Simulation summary

splitting of chemisorbed CHNH into adsorbed HCN and a hydrogen adatom on Al-terminated Al3Ti(110) by optB88-vdW//rev-vdW-DF2 (remark: the same calculation in rev-vdW-DF2 missed its lab check) => forward barrier E_a,fwd, referenced to the adsorbed reactant 1.05 eV
CHOH surface species on a NiSi2(111) slab with silicon termination by r2SCAN+rVV10//rev-vdW-DF2 (remark: the same calculation in rev-vdW-DF2 missed its lab check) => E_form (ref. CH4(g), H2O(g), H2(g)) 2.07 eV
reaction RuO(EtCp)* → RuO* + (EtCp)* on Ru(10-15) by harmonic transition-state theory on optB88-vdW//rev-vdW-DF2 (remark: the same calculation in rev-vdW-DF2 missed its lab check on barriers; the barrier may be too low, as DFT didn't follow the whole path) => log10 of the forward rate constant in s⁻¹ at 200 °C 10.9, log10 of the forward rate constant in s⁻¹ at 300 °C 11.3, log10 of the forward rate constant in s⁻¹ at 400 °C 11.6, log₁₀(k_−1/s⁻¹), reverse step, per site with θ = 1 for each reacting adsorbate, T = 300 °C 7.5
the gas-phase ion-pair formation e⁻ + SnF4(NCMe) → SnF3(NCMe)⁺ + F⁻ + e⁻, NCMe: acetonitrile by B2GP-PLYP-D3(BJ)//ωB97X-D3(BJ) (remark: not checked against measurements) => 0 K thermochemical threshold energy 8.76 eV
Al3Li (Pm-3m), Li vacancy (V_Li) by DFT (r2SCAN) => Ω_rel (supercell size: 216 sites) -5.2 Å^3, d_min(vacancy–Al) 2.79 angstrom
HfCl4/a-SiO2 (4.1 F nm⁻²), coverage 0.69 per nm², intact by ωB97M-V//r2SCAN+rVV10 (remark: not checked against measurements; one small patch, and a learned potential made the glass; the surface is metastable, as it has a lower form) => E_ad (negative values indicate attraction to the surface) -0.67 eV
a-InGaZnO4 obtained at a quenching rate of 270 K ps⁻¹, O atom (bonded to 1 Ga and 2 Zn; to 1 Ga and 3 Zn without the defect; 2.46 Å from the defect) at an O vacancy (charge 0; the missing O was bonded to 1 In and 2 Ga; nearest metals Ga at 1.7 Å, In at 2.0 Å, Ga at 2.1 Å, Ga at 3.0 Å and Zn at 3.3 Å) by HSE06 on r2SCAN geometries (remark: such values missed their lab check; a learned potential made the glass; the sign means little, as η is near 1) => C_Q(¹⁷O) 4.23 MHz
rock-salt TiN (Fm-3m), O on N's site by DFT-PBEsol (remark: not checked against measurements) => Ω_rel 0.8 Å^3, biaxial strain coefficient of the formation energy, (001) plane, tensile strain positive -25 meV/%, dE_f/dε (uniaxial stress ∥ [100], tensile ε > 0) -10 meV/%
TiN(001)/a-Al2O3/TiN(001) MIM structure with 5.2 added oxygen atoms per nm², Ti atom (bonded to 5 N at 2.05 to 2.16 Å; 2.2 Å from the defect's centre; 4.3 Å into the electrode from the electrode's outer plane) at an N vacancy (4.3 Å into the electrode from the electrode's outer plane) in a stack by DFT (r2SCAN) (remark: one small model of the interface; the stack has a lower, rebuilt form) => Bader atomic charge Q_B(Ti) in the electronic ground state 1.54 e
diamond cubic Si (Fd-3m), N on Si's site, charge +1, no free-carrier scattering, 1e20 defects/cm³ by PBEsol (partly with r2SCAN force constants) + T-matrix and Boltzmann transport (remark: the same calculation in r2SCAN missed its lab check on dopants that give free carriers) => mean phonon-defect scattering rate at 1 THz (force-constant perturbation only) 0.013 ns⁻¹, mean phonon-defect scattering rate at 1.5 THz (force-constant perturbation only) 0.078 ns⁻¹, mean phonon-defect scattering rate at 2 THz (force-constant perturbation only) 0.33 ns⁻¹, mean phonon-defect scattering rate at 3 THz (force-constant perturbation only) 8.5 ns⁻¹, mean phonon-defect scattering rate at 4 THz (force-constant perturbation only) 60 ns⁻¹, mean phonon-defect scattering rate at 6 THz (force-constant perturbation only) 94 ns⁻¹
Al,Ta-codoped polar orthorhombic Hf0.5Zr0.5O2 (Pca2₁) with 12.5% Al and 12.5% Ta on the cation sites, stress-free, one quasi-random Hf12Zr12Al4Ta4O64 cell, lowest unconstrained path found for polarization reversal in 32 formula units by DFT-PBEsol (remark: not checked against measurements; the saddle is unconfirmed) => energy barrier for polarization reversal 23.4 meV per formula unit
wurtzite GaN (P63mc), vacancy–B defect pair (V_Ga–B_Ga), net spin 1 μB at charge +2 and 0 μB at charge +1, in a metastable form at charge +1 by hybrid DFT (HSE06) (remark: the same atoms are lower as another defect; the spin is unsure; may be a broken-symmetry spin state; such values missed their lab check) => structural relaxation energy of the q = +2 state from the atomic positions of the q = +1 state 0.65 eV, Huang–Rhys factor in charge state +2, starting from the geometry of charge state +1 17, effective phonon energy ħΩ in charge state +2, along the +2/+1 configuration coordinate 33 meV, structural relaxation energy of the q = +1 state from the atomic positions of the q = +2 state 0.62 eV, Huang–Rhys factor in charge state +1, starting from the geometry of charge state +2 16, effective phonon energy ħΩ in charge state +1, along the +2/+1 configuration coordinate 33 meV